First-principles data

1. CaI<sub>6</sub>Pb<sub>2</sub> [I-4m2], (1 0 7) surface: rev-vdW-DF2 surface energy 0.13 J/m²
2. AuCsPt<sub>2</sub>S<sub>4</sub> [Cmmm]: r²SCAN+rVV10 density 6.35 g/cm³, energy above competing phases 133 meV/atom, cohesive energy 4.16 eV/atom
3. RhTaTe<sub>2</sub> [P3m1]: r²SCAN energy of formation -0.51 eV per atom
4. vacant triply coordinated oxygen site next to a single Sc atom in HfO<sub>2</sub> with Δμ(O) set to −2.6 eV: HSE (remark: Fermi level 2 eV below the conduction edge) formation energy 2.55 eV
5. BrCaCl [P4/nmm]: r²SCAN energy of formation -2.28 eV per atom
6. ZnTe:P ([P] = 10^17.9 cm⁻³, growth temperature 700 °C, anion share 0.1): VASP (PBEsol) log10 of the holes per cm³ 17.81, log10 of the compensating charge per cm³ 12.21, log10 of the solubility per cm³ 20.05, supersaturation -0.848 eV
7. Cu<sub>3</sub>P<sub>2</sub>Y [P-3m1]: r²SCAN net moment 0.00 μB per atom
8. LiGaSnO4 [P4122]: r²SCAN+rVV10, averaged at 300 K mean hole mass 4.82 mₑ
9. ThAlGeSi [P-3m1]: r²SCAN density 7.01 g/cm³, energy above competing phases -29 meV/atom, cohesive energy 5.04 eV/atom, states at Fermi level 0.38 per eV per atom
10. N<sub>4</sub>Si<sub>2</sub>Zr [P-3m1]: r²SCAN+rVV10 net moment 0.00 μB per atom
11. HfSeS [F-43m]: r²SCAN+rVV10 energy of formation -1.66 eV per atom
12. RuSi<sub>53</sub> [F-43m]: r²SCAN net moment 0.00 μB per atom
13. GaN: GaN with 1 C and 3 F added, in charge state −1, structure 75c2be: r²SCAN energy from the start -2.48 eV
14. BaHgPd [P6<sub>3</sub>/mmc], (0001) surface: r²SCAN surface energy 0.70 J/m²
15. AsSe<sub>2</sub>Ta<sub>7</sub> [P2<sub>1</sub>/m]: r²SCAN net moment 0.00 μB per atom
16. O<sub>3</sub>SbTl [P-31m]: HSE theoretical least direct gap 3.72 eV